BiI3-type Cl3Fe by r²SCAN+SOC (remark: not the ground state) → net magnetic moment 1.25 μB/atom